Compound & Symmetry & Case & Theory & Result \\
\hline
monoclinic Sr₂SnIrO₆ & C2/m & - & AM05 & electronic density of states near the Fermi level (within about 0.2 eV) 0.589 states/eV per atom; spin polarization near E_F -29.43 %; largest local magnetic moment (spin contribution) 0.367 Bohr magnetons \\
tetragonal NiCuSn & I4mm & at 8 GPa & HSE & electronic density of states near the Fermi level (within about 0.2 eV) 0.285 states/eV per atom; average v_F 9.662 10⁵ m/s \\
tetragonal Ti₅MoRu₄ & P4/mmm & - & AM05 & electronic density of states near the Fermi level (within about 0.2 eV) 0.545 states/eV per atom \\
MnRu3Ge4 & R3 & - & BEEF-vdW & electronic density of states near the Fermi level (within about 0.2 eV) 0.705 states/eV per atom; spin polarization near E_F 4.00 %; largest local magnetic moment (spin contribution) 2.576 Bohr magnetons \\
MoAs2 & Cmc21 & +2% biaxial strain in the (001) plane, other dimensions held & SCAN & electronic density of states near the Fermi level (within about 0.2 eV) 0.181 states/eV per atom \\
rhombohedral MoCo₂CuAl₄ & R3̄m & - & GGA-PBEsol & electronic density of states near the Fermi level (within about 0.2 eV) 0.802 states/eV per atom \\
tetragonal FePdP & P4/nmm & - & rVV10 & electronic density of states near the Fermi level (within about 0.2 eV) 1.033 states/eV per atom; spin polarization near E_F -12.13 %; G_Hill 45.21 GPa; Young's modulus E in the Hill approximation 123.9 GPa; stiffness matrix element C11 218.3 GPa; stiffness matrix element C12 90.95 GPa \\
BaSrIrMg & R3m & +1.2% biaxial strain in the (0001) plane & vdW-DF2 & electronic density of states near the Fermi level (within about 0.2 eV) 0.722 states/eV per atom \\